{"compound": "the reaction CHC(O)O* + O* → CC(O)O* + OH* on Mo(321)", "method": "harmonic transition-state theory on RPBE//rev-vdW-DF2", "log10 of the forward rate coefficient in s⁻¹ per surface site at 200 °C, for unit coverages of the reactants": 1.6, "log10 of the forward rate coefficient in s⁻¹ per surface site at 300 °C, for unit coverages of the reactants": 3.6, "log10 of the forward rate coefficient in s⁻¹ per surface site at 400 °C, for unit coverages of the reactants": 5.1, "log10 of the backward rate constant in site⁻¹ s⁻¹ at 300 °C and unit coverages": 4.7}
{"compound": "the reaction CH2CNC* + O* → CHCNC* + OH* on Ru(10-15)", "method": "harmonic transition-state theory on RPBE//rev-vdW-DF2", "log10 of the forward rate coefficient in s⁻¹ per surface site at 200 °C, for unit coverages of the reactants": -8.5, "log10 of the forward rate coefficient in s⁻¹ per surface site at 300 °C, for unit coverages of the reactants": -4.7, "log10 of the forward rate coefficient in s⁻¹ per surface site at 400 °C, for unit coverages of the reactants": -2.0, "log10 of the backward rate constant in site⁻¹ s⁻¹ at 300 °C and unit coverages": 0.3}